First-principles data

crystal	method	remark	result
film of NbN (100) (Fm-3m) on Ca2V2O7 (100) (P-1)	r²SCAN+rVV10 with HSE06 band edges	this method failed a lab check: a barrier's change between two metals on one substrate	n-type Schottky barrier height 0.617 eV; p-type Schottky barrier height 3.89 eV
single-layer MoSi2N4/NiAl (110)	r²SCAN+rVV10 with HSE06 band edges	this method failed a lab check: a barrier's change between two contacts, against spectra	n-type Schottky barrier height 1.02 eV; p-type Schottky barrier height 1.36 eV
ZnS (001)/Fe interface	r²SCAN with HSE06 band edges	this method failed a lab check: a barrier's change between two contacts on one III–V crystal; this method failed a lab check: a barrier's change between two nitrides or other such compounds on Si or Ge	n-type Schottky barrier height 1.71 eV; p-type Schottky barrier height 1.65 eV
Ta2O5 (100) (B-type pentoxide structure) covered by Sb (0001)	r²SCAN+rVV10 with HSE06 band edges	-	n-type Schottky barrier height 0.494 eV
film of Ag (111) (Fm-3m) on CaAl4O7 (100) (C2/c), lattice match 2	r²SCAN+rVV10 with HSE06 band edges	this method failed a lab check: a barrier's change between two metals on one substrate	n-type Schottky barrier height 2.36 eV; p-type Schottky barrier height 3.52 eV
film of Al (100) (Fm-3m) on AgYTe2 (001) (P-421m)	r²SCAN+rVV10 with HSE06 band edges	this method failed a lab check: a barrier's change between two metals on one substrate	n-type Schottky barrier height 0.490 eV; p-type Schottky barrier height 0.947 eV
film of Co (100) (Fm-3m) on AlGaN2 (010) (Pmc21) [wurtzite (10-10)]	r²SCAN+rVV10 with HSE06 band edges	this method failed a lab check: a barrier's change between two metals on one substrate	n-type Schottky barrier height 2.07 eV; p-type Schottky barrier height 2.32 eV
I4/mmm ZrAl3(001) on P21/c Ag2SiS3(001)	r²SCAN+rVV10 with HSE06 band edges	this method failed a lab check: a barrier's change between two metals on one substrate	n-type Schottky barrier height 0.465 eV; p-type Schottky barrier height 2.04 eV
film of FePt (101) (P4/mmm) on Nb2O5 (100) (C2/c)	r²SCAN+rVV10 with HSE06 band edges	this method failed a lab check: a barrier's change between two metals on one substrate	n-type Schottky barrier height 0.478 eV; p-type Schottky barrier height 3.63 eV
single-layer WS2/NbSe2	r²SCAN+rVV10 with HSE06 band edges	this method failed a lab check: a barrier's change between two contacts, against spectra	n-type Schottky barrier height 1.73 eV; p-type Schottky barrier height 0.336 eV
monolayer MoSe2 on NbC(100)	r²SCAN+rVV10 with HSE06 band edges	this method failed a lab check: a barrier's change between two contacts, against spectra	n-type Schottky barrier height 0.307 eV; p-type Schottky barrier height 1.50 eV
Fm-3m ScSb(100) on Pm-3m Sr3BiN(110)	r²SCAN+rVV10 with HSE06 band edges	this method failed a lab check: a barrier's change between two metals on one substrate	n-type Schottky barrier height 0.929 eV
Pm-3m FeRh(100) on P42/mnm TiO2(100)	r²SCAN+rVV10 with HSE06 band edges	this method failed a lab check: a barrier's change between two metals on one substrate	n-type Schottky barrier height 0.465 eV; p-type Schottky barrier height 2.91 eV
P63/mmc Ta2AlC(0001) on F-43m CdTe(110)	r²SCAN+rVV10 with HSE06 band edges	this method failed a lab check: a barrier's change between two metals on one substrate	n-type Schottky barrier height -0.150 eV; p-type Schottky barrier height 1.44 eV
film of HoMg (110) (Pm-3m) on Ba2ZnO3 (001) (C2/c)	r²SCAN+rVV10 with HSE06 band edges	this method failed a lab check: a barrier's change between two metals on one substrate; 4f levels left out	n-type Schottky barrier height 0.295 eV; p-type Schottky barrier height 4.17 eV
Ni(111) on BaWO4(001) (scheelite structure)	r²SCAN+rVV10 with HSE06 band edges	-	n-type Schottky barrier height 2.25 eV
P-3m1 Ta2C(10-10) on R-3m CuInO2(01-12)	r²SCAN+rVV10 with HSE06 band edges	this method failed a lab check: a barrier's change between two metals on one substrate	n-type Schottky barrier height 0.616 eV; p-type Schottky barrier height 1.07 eV
Cd2SeTe (110)/Tl interface	r²SCAN with HSE06 band edges	this method failed a lab check: a barrier's change between two contacts on one III–V crystal; this method failed a lab check: a barrier's change between two nitrides or other such compounds on Si or Ge	n-type Schottky barrier height -0.0186 eV; p-type Schottky barrier height 1.12 eV
film of PtCoO2 (01-12) (R-3m) on SrTiO3 (110) (Pm-3m)	r²SCAN+rVV10 with HSE06 band edges	this method failed a lab check: a barrier's change between two metals on one substrate	n-type Schottky barrier height 0.440 eV; p-type Schottky barrier height 2.90 eV
film of Mo2N (001) (I41/amd) on CdZnTe2 (001) (P-4m2) [zincblende (100)], lattice match 3	r²SCAN+rVV10 with HSE06 band edges	this method failed a lab check: a barrier's change between two metals on one substrate	n-type Schottky barrier height 0.687 eV; p-type Schottky barrier height 0.843 eV
film of Na (111) (Im-3m) on Bi2TeO6 (110) (Cmce)	r²SCAN+rVV10 with HSE06 band edges	this method failed a lab check: a barrier's change between two metals on one substrate	n-type Schottky barrier height 0.128 eV; p-type Schottky barrier height 2.84 eV
Fm-3m Au(110) on I-43m Li3NbO4(110), fit 2	r²SCAN+rVV10 with HSE06 band edges	this method failed a lab check: a barrier's change between two metals on one substrate	n-type Schottky barrier height 2.18 eV; p-type Schottky barrier height 3.30 eV
InP (110)/Sr interface	r²SCAN with HSE06 band edges	this method failed a lab check: a barrier's change between two contacts on one III–V crystal; this method failed a lab check: a barrier's change between two nitrides or other such compounds on Si or Ge	n-type Schottky barrier height 0.149 eV; p-type Schottky barrier height 1.19 eV
film of LaRh (010) (Cmcm) on SrO (100) (Fm-3m)	r²SCAN+rVV10 with HSE06 band edges	this method failed a lab check: a barrier's change between two metals on one substrate	n-type Schottky barrier height 0.642 eV; p-type Schottky barrier height 4.13 eV
film of Ta4AlC3 (0001) (P63/mmc) on Cu3NbS4 (110) (P-43m)	r²SCAN+rVV10 with HSE06 band edges	this method failed a lab check: a barrier's change between two metals on one substrate	n-type Schottky barrier height 0.822 eV; p-type Schottky barrier height 1.76 eV
single-layer TiS3/Pt3Sn (111)	r²SCAN+rVV10 with HSE06 band edges	the sheet didn't stay whole; this method failed a lab check: a barrier's change between two contacts, against spectra	n-type Schottky barrier height 0.182 eV; p-type Schottky barrier height 0.934 eV
monolayer ZrNCl on W(110)	r²SCAN+rVV10 with HSE06 band edges	this method failed a lab check: a barrier's change between two contacts, against spectra	n-type Schottky barrier height 0.0938 eV; p-type Schottky barrier height 2.79 eV
Ir(111) on MgO(001) (rock salt structure)	r²SCAN+rVV10 with HSE06 band edges	-	n-type Schottky barrier height 4.20 eV
P4/nmm TaMoN(001) on Pnnm OsSb2(101)	r²SCAN+rVV10 with HSE06 band edges	this method failed a lab check: a barrier's change between two metals on one substrate	n-type Schottky barrier height 0.725 eV; p-type Schottky barrier height 0.160 eV
film of Ni3Si (111) (Pm-3m) on MoSe2 (0001) (P63/mmc)	r²SCAN+rVV10 with HSE06 band edges	this method failed a lab check: a barrier's change between two metals on one substrate	n-type Schottky barrier height 0.519 eV; p-type Schottky barrier height 0.883 eV
ZnTe (110)/TiB2 interface	r²SCAN with HSE06 band edges	this method failed a lab check: a barrier's change between two contacts on one III–V crystal; this method failed a lab check: a barrier's change between two nitrides or other such compounds on Si or Ge	n-type Schottky barrier height 1.03 eV; p-type Schottky barrier height 0.929 eV
film of Nb2AlC (0001) (P63/mmc) on Mg4Ta2O9 (0001) (P-3c1)	r²SCAN+rVV10 with HSE06 band edges	this method failed a lab check: a barrier's change between two metals on one substrate	n-type Schottky barrier height 0.806 eV; p-type Schottky barrier height 5.08 eV